Simulation summary

Hg3SbAs2P3 in Cm | r2SCAN+D3(BJ) | Hill shear modulus: 14.37 GPa | Young's modulus (Voigt–Reuss–Hill average): 36.44 GPa | highest zone-center phonon frequency of the computed cell: 406.8 cm-1 | HgAsP–HgSbP mixing energy (R3m endmembers as reference): 2.302 meV/atom | Hill-averaged Poisson ratio: 0.268 | polycrystalline longitudinal sound velocity: 2.567 km s⁻¹
SrAg2S2 in P-3m1 | PET-OMat-S (machine-learned potential) | Hill shear modulus: 22.25 GPa | Young's modulus (Voigt–Reuss–Hill average): 58.91 GPa | C11: 92.06 GPa | C12: 40.69 GPa | C13: 37.44 GPa | C33: 87.26 GPa
Sn3Pt3ScLu2Li3 in Imm2 | PET-OMAD-S (machine-learned potential) | Hill shear modulus: 47.31 GPa | Young's modulus (Voigt–Reuss–Hill average): 123.4 GPa | Hill-averaged Poisson ratio: 0.304 | polycrystalline longitudinal sound velocity: 3.962 km s⁻¹ | polycrystalline shear wave velocity: 2.102 km s⁻¹ | θ_D from the mean sound velocity: 269.2 K
IrHf3Zr2 in R-3m | SevenNet-l3i5 (machine-learned potential) | Hill shear modulus: 28.86 GPa | Young's modulus (Voigt–Reuss–Hill average): 80.42 GPa | C11: 161.0 GPa | C12: 98.64 GPa | C13: 107.7 GPa | C33: 184.6 GPa
Al3InSb2As2 in Cm | MACE-MPA-0 (machine-learned potential) | Hill shear modulus: 23.48 GPa | Young's modulus (Voigt–Reuss–Hill average): 61.33 GPa | Hill-averaged Poisson ratio: 0.306 | empirical Vickers hardness estimate: 3.546 GPa | polycrystalline longitudinal sound velocity: 4.367 km s⁻¹ | polycrystalline shear wave velocity: 2.310 km s⁻¹
K3CsRbF5 in Cm | HSE06 | Hill shear modulus: 14.43 GPa | Young's modulus (Voigt–Reuss–Hill average): 36.73 GPa | highest zone-center phonon frequency of the computed cell: 246.3 cm-1 | RbK4F5–RbCs4F5 mixing energy (C2/m endmembers as reference): 13.96 meV/atom | Hill-averaged Poisson ratio: 0.273 | polycrystalline longitudinal sound velocity: 3.750 km s⁻¹
PtCsO6I in P312 | GGA-PBEsol | Hill shear modulus: 23.16 GPa | Young's modulus (Voigt–Reuss–Hill average): 60.97 GPa | C11: 148.8 GPa | C12: 76.95 GPa | C13: 19.40 GPa
AgZnVO4 in I-4 | SevenNet-0 (machine-learned potential) | Hill shear modulus: 12.92 GPa | Young's modulus (Voigt–Reuss–Hill average): 35.95 GPa | C11: 72.20 GPa | C12: 43.76 GPa | C13: 49.95 GPa | C33: 62.99 GPa
Zn4Be4S5Se3 in P3m1 | PET-MAD-S 1.6 (machine-learned potential) | Hill shear modulus: 43.14 GPa | Young's modulus (Voigt–Reuss–Hill average): 109.1 GPa | C11: 135.0 GPa | C12: 52.57 GPa | C13: 39.06 GPa | C33: 165.8 GPa
KLaCs2I6 in R3 | GGA-PBEsol | Hill shear modulus: 2.48 GPa | Young's modulus (Voigt–Reuss–Hill average): 6.78 GPa | C11: 16.32 GPa | C12: 11.14 GPa | C13: 7.45 GPa
ZrTiP2O in C2/m | SevenNet-0 (machine-learned potential) | Hill shear modulus: 29.15 GPa | Young's modulus (Voigt–Reuss–Hill average): 77.87 GPa | Hill-averaged Poisson ratio: 0.336 | polycrystalline longitudinal sound velocity: 5.256 km s⁻¹ | polycrystalline shear wave velocity: 2.615 km s⁻¹ | θ_D from the mean sound velocity: 340.4 K
Ba2Mg3O5 in Immm | SevenNet-0 (machine-learned potential) | Hill shear modulus: 51.02 GPa | Young's modulus (Voigt–Reuss–Hill average): 129.5 GPa | highest zone-center phonon frequency of the computed cell: 508.5 cm-1 | Hill-averaged Poisson ratio: 0.269 | polycrystalline longitudinal sound velocity: 5.798 km s⁻¹ | polycrystalline shear wave velocity: 3.259 km s⁻¹
CuCsC2 in P4/mmm | SG4 | Hill shear modulus: 12.86 GPa | Young's modulus (Voigt–Reuss–Hill average): 33.55 GPa | C11: 24.13 GPa | C12: 13.47 GPa | C13: 0.31 GPa
NiAu5Pd2 in C222 | PET-OMat-S (machine-learned potential) | Hill shear modulus: 31.15 GPa | Young's modulus (Voigt–Reuss–Hill average): 87.39 GPa | highest zone-center phonon frequency of the computed cell: 184.9 cm-1 | Ni3Pd–Au3Pd mixing energy (I4/mmm endmembers as reference): 41.64 meV/atom | Hill-averaged Poisson ratio: 0.403 | polycrystalline longitudinal sound velocity: 3.465 km s⁻¹
InHg2CuSe4 in Cm | r²SCAN | Hill shear modulus: 17.09 GPa | Young's modulus (Voigt–Reuss–Hill average): 46.19 GPa | Hill-averaged Poisson ratio: 0.351 | polycrystalline longitudinal sound velocity: 3.286 km s⁻¹ | polycrystalline shear wave velocity: 1.574 km s⁻¹ | θ_D from the mean sound velocity: 175.8 K
WC-type OsB | PET-OMAD-S (machine-learned potential) | Hill shear modulus: 187.6 GPa | Young's modulus (Voigt–Reuss–Hill average): 477.0 GPa | C11: 563.7 GPa | C12: 194.3 GPa | C13: 241.9 GPa | C33: 670.7 GPa
AlGa3P3Sb in R3m | PET-OMat-S (machine-learned potential) | Hill shear modulus: 37.65 GPa | Young's modulus (Voigt–Reuss–Hill average): 94.27 GPa | C11: 112.4 GPa | C12: 37.23 GPa | C13: 33.23 GPa | C33: 140.2 GPa
InLaZn2Si in I4mm | PET-OMat-S (machine-learned potential) | Hill shear modulus: 24.66 GPa | Young's modulus (Voigt–Reuss–Hill average): 65.90 GPa | C11: 106.2 GPa | C12: 41.99 GPa | C13: 53.79 GPa | C33: 90.71 GPa
MgPb2S2Se in I4/mmm | PET-MAD-S 1.6 (machine-learned potential) | Hill shear modulus: 16.83 GPa | Young's modulus (Voigt–Reuss–Hill average): 45.37 GPa | C11: 90.19 GPa | C12: 47.42 GPa | C13: 20.34 GPa | C33: 92.40 GPa
GaB3N3As in P3m1 | PET-OMAD-S (machine-learned potential) | Hill shear modulus: 100.9 GPa | Young's modulus (Voigt–Reuss–Hill average): 261.9 GPa | C11: 307.2 GPa | C12: 177.6 GPa | C13: 112.3 GPa | C33: 556.1 GPa
Sn3Ge2SiN8 in R3m | PET-OMat-S (machine-learned potential) | Hill shear modulus: 133.5 GPa | Young's modulus (Voigt–Reuss–Hill average): 324.2 GPa | C11: 380.2 GPa | C12: 106.7 GPa | C13: 72.27 GPa | C33: 439.5 GPa
CuAgAu2 in Cmmm | PET-OMAD-S (machine-learned potential) | Hill shear modulus: 38.80 GPa | Young's modulus (Voigt–Reuss–Hill average): 106.8 GPa | Hill-averaged Poisson ratio: 0.376 | polycrystalline longitudinal sound velocity: 3.600 km s⁻¹ | polycrystalline shear wave velocity: 1.605 km s⁻¹ | θ_D from the mean sound velocity: 215.8 K
TiSnPtSe6 in Cm | rVV10 | Hill shear modulus: 18.22 GPa | Young's modulus (Voigt–Reuss–Hill average): 47.23 GPa | Hill-averaged Poisson ratio: 0.296
Au3AgLa in Imm2 | PET-OMat-S (machine-learned potential) | Hill shear modulus: 14.25 GPa | Young's modulus (Voigt–Reuss–Hill average): 40.49 GPa | highest zone-center phonon frequency of the computed cell: 169.4 cm-1 | Hill-averaged Poisson ratio: 0.421 | polycrystalline longitudinal sound velocity: 2.890 km s⁻¹ | polycrystalline shear wave velocity: 1.066 km s⁻¹
Cd2Be2SeTe3 in Amm2 | PET-MAD-S 1.6 (machine-learned potential) | Hill shear modulus: 22.98 GPa | Young's modulus (Voigt–Reuss–Hill average): 59.74 GPa | Hill-averaged Poisson ratio: 0.300 | polycrystalline longitudinal sound velocity: 3.844 km s⁻¹ | polycrystalline shear wave velocity: 2.056 km s⁻¹ | θ_D from the mean sound velocity: 228.2 K
BaMgZn2Ga2 in P-3m1 | PET-OMat-S (machine-learned potential) | Hill shear modulus: 16.05 GPa | Young's modulus (Voigt–Reuss–Hill average): 42.53 GPa | C11: 75.00 GPa | C12: 25.92 GPa | C13: 26.39 GPa | C33: 59.44 GPa
SnCaTe2 in P4/mmm | LDA | Hill shear modulus: 26.47 GPa | Young's modulus (Voigt–Reuss–Hill average): 67.14 GPa | C11: 85.16 GPa | C12: 47.96 GPa | C13: 10.45 GPa
TiMoRu6 in P4/mmm | PET-OMAD-S (machine-learned potential) | Hill shear modulus: 119.5 GPa | Young's modulus (Voigt–Reuss–Hill average): 312.8 GPa | C11: 383.6 GPa | C12: 218.5 GPa | C13: 218.5 GPa | C33: 371.7 GPa
Al2In2ScZr3 in I4mm | PET-MAD-S 1.6 (machine-learned potential) | Hill shear modulus: 49.98 GPa | Young's modulus (Voigt–Reuss–Hill average): 125.8 GPa | highest zone-center phonon frequency of the computed cell: 305.5 cm-1 | Zr2InAl–Sc2InAl mixing energy (P4/mmm endmembers as reference): 7.707 meV/atom | Hill-averaged Poisson ratio: 0.259 | polycrystalline longitudinal sound velocity: 5.026 km s⁻¹
SnAuPdAg3 in P1 | PET-OMat-S (machine-learned potential) | Hill shear modulus: 22.64 GPa | Young's modulus (Voigt–Reuss–Hill average): 63.04 GPa | highest zone-center phonon frequency of the computed cell: 149.6 cm-1 | Ag4AuSn–Pd4AuSn mixing energy (C2 endmembers as reference): -28.19 meV/atom | Hill-averaged Poisson ratio: 0.392 | polycrystalline longitudinal sound velocity: 3.348 km s⁻¹
WNb2Al in P4/mmm | PET-OMAD-S (machine-learned potential) | Hill shear modulus: 71.12 GPa | Young's modulus (Voigt–Reuss–Hill average): 187.7 GPa | C11: 256.4 GPa | C12: 151.2 GPa | C13: 126.6 GPa | C33: 240.7 GPa
Al2Ga3P3As2 in Imm2 | MACE-MPA-0 (machine-learned potential) | Hill shear modulus: 41.71 GPa | Young's modulus (Voigt–Reuss–Hill average): 107.1 GPa | Hill-averaged Poisson ratio: 0.284 | empirical Vickers hardness estimate: 6.298 GPa | polycrystalline longitudinal sound velocity: 5.997 km s⁻¹ | polycrystalline shear wave velocity: 3.293 km s⁻¹